Relaxed structures from a DFT study of the reaction C3H8(g) → CH(CH3)2* + H* (dissociative adsorption; CH(CH3)2 goes to the Al adatom and H to the N rest atom) at an adatom and the nearest rest atom (bare Al and bare N) on clean AlN(000-1)-2×2 with Al adatoms

They can include metastable forms and reference structures, such as a clean host or a free molecule. Learned potentials proposed many of the starting structures, and made any amorphous part.

A slab (Al51C3H26N51), relaxed in r2SCAN+rVV10 with the first 45 atoms held:
131
Lattice="10.7519 0 0 -5.3759 9.3114 0 0 0 30" pbc="T T F"
H 0.842 0.057 6
H 2.317 0.795 6
H 7.594 2.252 6
H 6.218 3.161 6
H 7.692 3.899 6
H 2.218 5.356 6
H 0.842 6.265 6
H 2.317 7.003 6
H -3.158 8.459 6
N 1.792 0 6.337
N 7.168 3.104 6.337
N 1.792 6.208 6.337
H 7.168 0 6.707
H -0.896 1.552 6.707
H 4.48 1.552 6.707
H 1.792 3.104 6.707
H -0.896 4.656 6.707
H 4.48 4.656 6.707
H -3.584 6.208 6.707
H -0.896 7.76 6.707
H 4.48 7.76 6.707
Al 1.792 0 8.287
Al 7.168 0 8.287
Al -0.896 1.552 8.287
Al 4.48 1.552 8.287
Al 1.792 3.104 8.287
Al 7.168 3.104 8.287
Al -0.896 4.656 8.287
Al 4.48 4.656 8.287
Al -3.584 6.208 8.287
Al 1.792 6.208 8.287
Al -0.896 7.76 8.287
Al 4.48 7.76 8.287
N 3.584 0 8.875
N 8.96 0 8.875
N 0.896 1.552 8.875
N 6.272 1.552 8.875
N -1.792 3.104 8.875
N 3.584 3.104 8.875
N 0.896 4.656 8.875
N 6.272 4.656 8.875
N -1.792 6.208 8.875
N 3.584 6.208 8.875
N -4.48 7.76 8.875
N 0.896 7.76 8.875
Al 8.959 0.001 10.757
Al 0.897 1.55 10.751
Al 6.275 1.553 10.766
Al 3.583 3.105 10.757
Al 8.957 3.102 10.766
Al 0.898 4.657 10.766
Al 6.273 4.654 10.751
Al -1.792 6.209 10.757
Al 3.581 6.207 10.766
Al -4.477 7.761 10.766
Al 0.897 7.758 10.751
Al -1.794 9.309 10.765
N 1.786 0.011 11.386
N 4.481 1.55 11.352
N -0.883 1.553 11.382
N 1.784 3.093 11.379
N 7.162 3.114 11.385
N -0.896 4.655 11.354
N 4.493 4.657 11.379
N 1.785 6.219 11.384
N 7.161 6.197 11.381
N -0.883 7.76 11.383
N 4.481 7.759 11.354
N 1.785 9.301 11.383
Al 4.479 1.552 13.221
Al -0.893 4.656 13.226
Al 4.479 7.758 13.225
Al 1.784 0.014 13.272
Al -0.88 1.551 13.269
Al 1.783 3.091 13.265
Al 7.16 3.118 13.271
Al 4.495 4.657 13.264
Al 1.784 6.221 13.27
Al 7.16 6.193 13.268
Al -0.878 7.76 13.27
Al 1.783 9.297 13.271
N 8.957 0.004 13.819
N 6.274 1.552 13.821
N 3.582 3.106 13.807
N 8.958 3.1 13.818
N 0.9 4.656 13.816
N -1.794 6.212 13.818
N 3.582 6.205 13.814
N -4.476 7.759 13.819
N -1.793 9.309 13.82
N 0.896 1.551 14.022
N 6.273 4.656 14.017
N 0.896 7.759 14.025
Al 3.641 0.102 15.675
Al 6.155 1.553 15.675
Al 3.632 3.021 15.662
Al -1.734 3.204 15.673
Al 0.798 4.655 15.675
Al -1.733 6.108 15.673
Al 3.634 6.291 15.672
Al 6.155 7.758 15.674
Al 3.64 9.21 15.674
Al 0.902 1.563 16.006
Al 6.259 4.657 15.998
Al 0.904 7.747 16.012
N -0.888 4.656 16.25
N 4.473 1.563 16.257
N 4.475 7.751 16.252
N 7.227 0.107 16.432
N 9.734 1.552 16.429
N 7.228 3 16.429
N 1.857 3.213 16.431
N 4.355 4.653 16.423
N 1.857 6.095 16.44
N -3.524 6.312 16.428
N -1.018 7.761 16.43
N -3.523 9.206 16.431
Al 8.064 1.553 17.236
Al -2.689 7.757 17.236
Al 2.692 4.652 17.274
H 3.734 2.568 18.572
H 3.551 5.165 19.062
H 5.729 3.89 19.199
H 1.954 4.243 19.23
C 3.778 3.041 19.562
C 2.998 4.355 19.583
H 5.765 2.295 19.948
C 5.237 3.25 19.936
H 3.291 2.346 20.252
H 2.882 4.772 20.586
H 5.344 3.71 20.922

A slab (Al51C3H26N51), relaxed in r2SCAN+rVV10 with the first 45 atoms held:
131
Lattice="10.7519 0 0 -5.3759 9.3114 0 0 0 30" pbc="T T F"
H 0.842 0.057 6
H 2.317 0.795 6
H 7.594 2.252 6
H 6.218 3.161 6
H 7.692 3.899 6
H 2.218 5.356 6
H 0.842 6.265 6
H 2.317 7.003 6
H -3.158 8.459 6
N 1.792 0 6.337
N 7.168 3.104 6.337
N 1.792 6.208 6.337
H 7.168 0 6.707
H -0.896 1.552 6.707
H 4.48 1.552 6.707
H 1.792 3.104 6.707
H -0.896 4.656 6.707
H 4.48 4.656 6.707
H -3.584 6.208 6.707
H -0.896 7.76 6.707
H 4.48 7.76 6.707
Al 1.792 0 8.287
Al 7.168 0 8.287
Al -0.896 1.552 8.287
Al 4.48 1.552 8.287
Al 1.792 3.104 8.287
Al 7.168 3.104 8.287
Al -0.896 4.656 8.287
Al 4.48 4.656 8.287
Al -3.584 6.208 8.287
Al 1.792 6.208 8.287
Al -0.896 7.76 8.287
Al 4.48 7.76 8.287
N 3.584 0 8.875
N 8.96 0 8.875
N 0.896 1.552 8.875
N 6.272 1.552 8.875
N -1.792 3.104 8.875
N 3.584 3.104 8.875
N 0.896 4.656 8.875
N 6.272 4.656 8.875
N -1.792 6.208 8.875
N 3.584 6.208 8.875
N -4.48 7.76 8.875
N 0.896 7.76 8.875
Al 8.959 0.001 10.756
Al 0.897 1.55 10.751
Al 6.275 1.553 10.766
Al 3.584 3.104 10.756
Al 8.957 3.102 10.765
Al 0.898 4.657 10.765
Al 6.273 4.654 10.751
Al -1.793 6.208 10.756
Al 3.582 6.206 10.765
Al -4.477 7.761 10.766
Al 0.897 7.758 10.751
Al -1.794 9.31 10.765
N 1.786 0.01 11.385
N 4.481 1.55 11.354
N -0.883 1.553 11.382
N 1.785 3.093 11.38
N 7.162 3.114 11.386
N -0.897 4.654 11.353
N 4.494 4.657 11.38
N 1.786 6.219 11.383
N 7.161 6.197 11.383
N -0.883 7.76 11.382
N 4.481 7.759 11.354
N 1.785 9.301 11.382
Al 4.48 1.553 13.223
Al -0.895 4.655 13.222
Al 4.479 7.757 13.225
Al 1.784 0.013 13.271
Al -0.879 1.552 13.268
Al 1.784 3.09 13.266
Al 7.16 3.118 13.273
Al 4.496 4.656 13.266
Al 1.785 6.221 13.269
Al 7.16 6.192 13.269
Al -0.879 7.759 13.269
Al 1.783 9.297 13.268
N 8.958 0.004 13.818
N 6.276 1.552 13.82
N 3.583 3.107 13.812
N 8.959 3.101 13.82
N 0.898 4.656 13.811
N -1.793 6.21 13.82
N 3.583 6.204 13.815
N -4.475 7.758 13.819
N -1.793 9.307 13.819
N 0.895 1.551 14.02
N 6.272 4.655 14.024
N 0.896 7.76 14.022
Al 3.642 0.101 15.674
Al 6.155 1.553 15.674
Al 3.633 3.017 15.669
Al -1.731 3.204 15.675
Al 0.799 4.655 15.667
Al -1.732 6.106 15.675
Al 3.633 6.293 15.673
Al 6.156 7.757 15.673
Al 3.642 9.21 15.672
Al 0.903 1.563 16.003
Al 6.259 4.655 16.009
Al 0.903 7.747 16.005
N 4.476 7.753 16.25
N 4.475 1.56 16.253
N -0.884 4.655 16.259
N 7.229 0.105 16.43
N 9.735 1.552 16.431
N 7.23 2.998 16.431
N 1.854 3.213 16.423
N 4.353 4.655 16.437
N 1.854 6.096 16.431
N -3.522 6.312 16.43
N -1.017 7.759 16.431
N -3.523 9.205 16.429
Al 8.064 1.551 17.235
Al -2.689 7.76 17.235
Al 2.688 4.652 17.269
H 0.333 4.338 18.852
H 2.78 3.654 19.034
H 2.559 5.485 19.118
C 2.376 4.508 19.622
C 0.875 4.319 19.803
H 0.681 3.359 20.284
H 0.476 5.111 20.438
H 4.251 4.678 20.708
C 3.189 4.546 20.912
H 3.055 3.613 21.462
H 2.851 5.367 21.545

A slab (Al51C3H26N51), relaxed in r2SCAN+rVV10 with the first 45 atoms held:
131
Lattice="10.7519 0 0 -5.3759 9.3114 0 0 0 30" pbc="T T F"
H 0.842 0.057 6
H 2.317 0.795 6
H 7.594 2.252 6
H 6.218 3.161 6
H 7.692 3.899 6
H 2.218 5.356 6
H 0.842 6.265 6
H 2.317 7.003 6
H -3.158 8.459 6
N 1.792 0 6.337
N 7.168 3.104 6.337
N 1.792 6.208 6.337
H 7.168 0 6.707
H -0.896 1.552 6.707
H 4.48 1.552 6.707
H 1.792 3.104 6.707
H -0.896 4.656 6.707
H 4.48 4.656 6.707
H -3.584 6.208 6.707
H -0.896 7.76 6.707
H 4.48 7.76 6.707
Al 1.792 0 8.287
Al 7.168 0 8.287
Al -0.896 1.552 8.287
Al 4.48 1.552 8.287
Al 1.792 3.104 8.287
Al 7.168 3.104 8.287
Al -0.896 4.656 8.287
Al 4.48 4.656 8.287
Al -3.584 6.208 8.287
Al 1.792 6.208 8.287
Al -0.896 7.76 8.287
Al 4.48 7.76 8.287
N 3.584 0 8.875
N 8.96 0 8.875
N 0.896 1.552 8.875
N 6.272 1.552 8.875
N -1.792 3.104 8.875
N 3.584 3.104 8.875
N 0.896 4.656 8.875
N 6.272 4.656 8.875
N -1.792 6.208 8.875
N 3.584 6.208 8.875
N -4.48 7.76 8.875
N 0.896 7.76 8.875
Al 8.96 0.001 10.757
Al 0.897 1.55 10.751
Al 6.275 1.553 10.765
Al 3.582 3.105 10.756
Al 8.958 3.103 10.766
Al 0.898 4.657 10.766
Al 6.273 4.655 10.75
Al -1.792 6.209 10.757
Al 3.581 6.207 10.766
Al -4.478 7.762 10.766
Al 0.897 7.758 10.751
Al -1.795 9.309 10.765
N 4.48 1.55 11.349
N 1.786 0.011 11.387
N -0.883 1.552 11.382
N 1.784 3.093 11.382
N 7.162 3.115 11.382
N -0.895 4.655 11.357
N 4.493 4.657 11.379
N 1.785 6.218 11.386
N 7.161 6.198 11.38
N -0.883 7.761 11.383
N 4.481 7.759 11.357
N 1.785 9.3 11.382
Al 4.479 1.551 13.217
Al -0.894 4.655 13.229
Al 4.479 7.761 13.229
Al 1.783 0.016 13.274
Al -0.881 1.551 13.269
Al 1.782 3.09 13.268
Al 7.162 3.118 13.267
Al 4.495 4.658 13.264
Al 1.784 6.221 13.272
Al 7.161 6.196 13.265
Al -0.878 7.76 13.27
Al 1.785 9.296 13.268
N 8.957 0.006 13.821
N 6.274 1.551 13.808
N 3.583 3.105 13.808
N 8.959 3.099 13.817
N 0.902 4.656 13.822
N -1.794 6.213 13.818
N 3.581 6.204 13.818
N -4.475 7.76 13.819
N -1.793 9.309 13.821
N 0.894 1.552 14.028
N 6.273 4.658 14.012
N 0.897 7.758 14.027
Al 3.642 0.1 15.676
Al 6.165 1.553 15.658
Al 3.639 3.011 15.658
Al -1.741 3.197 15.675
Al 0.792 4.651 15.681
Al -1.733 6.109 15.673
Al 3.64 6.299 15.675
Al 6.157 7.762 15.674
Al 3.632 9.22 15.681
Al 0.89 1.557 16.017
Al 6.272 4.655 15.988
Al 0.903 7.758 16.016
N -0.894 4.653 16.247
N 4.476 7.761 16.246
N 4.484 1.559 16.256
N 7.224 0.11 16.431
N 9.722 1.554 16.447
N 7.225 3 16.416
N 1.859 3.207 16.431
N 4.361 4.653 16.417
N 1.861 6.093 16.446
N -3.523 6.314 16.428
N -1.017 7.761 16.434
N -3.521 9.208 16.436
Al -2.689 7.757 17.242
Al 8.042 1.559 17.261
Al 2.705 4.64 17.26
H 5.833 1.319 18.641
H 3.69 2.519 18.607
H 5.816 3.829 18.684
C 6.179 1.889 19.51
H 7.28 2.02 19.48
C 3.976 3.095 19.493
C 5.491 3.248 19.549
H 3.493 4.093 19.479
H 5.987 1.289 20.403
H 3.569 2.59 20.373
H 5.789 3.801 20.444
